NaMnF$_{4}$ (No. 14), ion: F, by: vacancy, directions: 3
functional: r2SCAN (on a learned potential's structures, which DFT didn't relax again where its forces were small, with any size correction from that potential's own relaxations)
3D percolation barrier for vacancy-mediated F migration: 1.372 eV